the reaction Al(acac)(CH3)2* → Al(CH3)2* + acac* on Mo(110), acac: acetylacetonate
functional: rev-vdW-DF2
remark: this method puts whole depositions too far uphill
reaction energy for separately adsorbed reactants and products: 0.36 eV

TaN [P-6m2], WC-type, [2-1-10] tension under a constant hydrostatic pressure of 8 GPa, other stress components relaxed, stress and strain relative to the hydrostatic state
functional: r²SCAN
bond distance r_Ta–N (bond with the largest elongation, ε_tensile = 26.2%): 2.402 Å
bond distance r_Ta–N (bond with the largest elongation, ε_tensile = 27.5%): 2.402 Å

N-for-O substitution in a monoclinic HfO2(001) stack with TiN(111) electrodes on both sides, interface 1, 1.1 Å from the electrode's outermost plane, site bonded to 2 Hf and 1 Ti, 6.3×10¹³ /cm²
functional: r²SCAN
remark: one site in one model; the defect moves or rebonds away from this site
ΔN_Bader of the electrode due to the defect (positive for electrons gained): -0.91
shortest interatomic distance from the N atom to a bonded neighbor, Ti: 1.93 Å
net atomic charge of N from Bader analysis: -1.77 e

wurtzite AlN with In on 16.7% of the cation sites, (0001) film at +1% biaxial strain, one quasi-random Al40In8N48 cell, lowest unconstrained path found for polarization reversal in 48 formula units
functional: r²SCAN
remark: not checked against measurements
ferroelectric switching energy barrier: 88.8 meV per formula unit

bare monoclinic HfO2(001), surface Hf atom (bonded to 6 O, and to O of the adsorbate; 1.1 Å below the adsorbate-free surface's top heavy atom) beside reacted acetylacetone (enol) (split into C5H7O2 (on Hf) and H (on O)), coverage 0.95 per nm²
functional: PBEsol ΔSCF on r2SCAN+rVV10 geometries
remark: its lab check passed, but had no case like this; the surface is metastable, as it has a lower form; its calibration, in a metal, may not carry over; other products may be lower; less sure for a transition metal in a compound
Hf 4f7/2 binding energy (referenced to the vacuum level of the adsorbate-free surface, calibrated to one measured line): 21.72 eV

a-InGaZnO4 at a low density of 5.53 g/cm³, O atom (bonded to 1 In and 2 Zn; 3.40 Å from the defect) at an O vacancy holding one H (charge -1; as H on metal; the missing O was bonded to 2 In, 1 Ga and 1 Zn; nearest metals Zn at 1.6 Å, In at 2.0 Å, In at 2.7 Å, Ga at 3.3 Å and Zn at 3.4 Å)
functional: r²SCAN
remark: such values missed their lab check; a learned potential made the glass; metals trap two of the electrons, and in HSE06 such forms are almost never as stable as charge +1; includes a lasting rearrangement of the glass
NQCC C_Q for ¹⁷O: 4.77 MHz
ηQ: 0.66

solid Ni(C7H14NS2)2 (C7H14NS2 has SMILES CCCN(CCC)C(=S)[S-]), molecular crystal, SG P-1, 2 f.u./primitive cell, disordered structure treated as ordered
functional: rev-vdW-DF2
remark: this method missed its lab check on differences between like compounds; this functional's sublimation energies depend on the pseudopotentials
electronic sublimation energy (no vibrational corrections): 184.7 kJ/mol
latent heat of sublimation at 298 K: 181.4 kJ/mol
ΔE (crystal → unrelaxed gas-phase molecules): 193.1 kJ/mol
negative of the intramolecular strain energy in the crystal: -8.4 kJ/mol

(0001)-oriented β-Si3N4 with 6.0 NH2 and 6.0 NH surface species per nm², band of the antisymmetric N-H stretch of hydrogen-bonded NH2 bonded to Si (the lower in wavenumber of 2 such; 3 modes per cell) at the reacting site after the step N-MoF5* + NH3 → N-MoF4(NH2)* + HF (earlier: MoF6 binds at N-H and loses F as HF; one surface proton had also moved), 1.5 nm² supercell
functional: r2SCAN+rVV10
remark: such values missed their lab check in r2SCAN+rVV10; the product may have lower forms
intensity-weighted harmonic frequency ΣI_iω_i/ΣI_i: 3568 cm^-1
ν̃_harm with H replaced by ²H: 2627 cm^-1

single Cu adatom on Cu(111) with 25% of the surface-layer atoms replaced by Pd
functional: transition-state theory on PBEsol with r2SCAN+rVV10's prefactor
remark: not checked against measurements; the added element's arrangement is assumed
single-path hopping rate in the most favourable direction at 25 °C: 3.5e+09 s⁻¹
single-path hopping rate in the most favourable direction at 100 °C: 1.3e+10 s⁻¹
single-path hopping rate in the most favourable direction at 250 °C: 5.3e+10 s⁻¹

gaseous Ga(SiCl3)Cl2, name: dichloro(trichlorosilyl)gallium
functional: r2SCAN-D4//ωB97X-D3(BJ)
remark: not checked against measurements
IE_v: 10.06 eV
adiabatic IE: 9.50 eV
EA (vertical): 1.07 eV
electron affinity E(optimized neutral) − E(optimized anion): 2.17 eV
VDE (anion): 3.23 eV

NiSi2, A step (close-packed, with a square microfacet) on the (111) surface, fluorite structure, unreconstructed, terrace ending in a whole Si-Ni-Si layer, one layer high, from the vicinal (335) surface with terraces 12.1 Å wide, third lowest-energy edge termination in PBEsol at midway chemical potentials, whose least coordinated atom is Ni with 4 neighbours, with 1 fewer Si atom per period than the crystal and its terraces would have, mean over the Si atoms with 9 neighbours within 2.80 Å
functional: GGA-PBEsol
outward displacement from the bulk position normal to the vicinal surface: -0.01 Å
mean bond strain with respect to the bulk crystal: -0.8 %

α-cristobalite SiO2(101) with 4.9 single silanols per nm², reaction O-Ru(C5H5)* + HCOOH → O-Ru(O2CH)* + CpH (co-reactant's ligand exchange; following O-H* + RuCp2 → O-Ru(C5H5)* + CpH; the grafted Ru is bonded to one O and one OH of the surface), 1.63 nm² cell
functional: r2SCAN+rVV10
ΔZPE_ads before reaction: 0.07 eV